First-principles data

4H-SiC, substitutional Pt on the Si site (PtSi), 4H polytype, charge -2, spin 1, on the hexagonal site of Si, about C3v symmetry, nucleus: C with 3 Si at 1.82 to 1.83 Å and 1 Pt at 2.09 Å, 2.09 Å from the atom with the most spin, mean of 3 alike
functional: PBEsol on HSE06 geometries
remark: the ground state is unsure; a mean over unlike nuclei or directions
carbon-13 contact hyperfine coupling: 7.71 MHz
dipolar part of the ¹³C hyperfine interaction, (A∥ − A_iso)/2: 7.68 MHz
spin-up minus spin-down electron count in the atom's Voronoi cell: 0.204 electrons

C in Fd-3m, Si on C's site next to interstitial C, charge +1, spin 1/2, about Cs symmetry, nucleus: C with 3 C at 1.30 to 1.40 Å, part of the defect, 1.3 Å from the atom with the most spin
functional: r2SCAN on HSE06 geometries
remark: in a test radical the isotropic part was over 25% off the all-electron value
carbon-13 contact hyperfine coupling: -17.7 MHz
dipolar part of the ¹³C hyperfine interaction, (A∥ − A_iso)/2: -2.47 MHz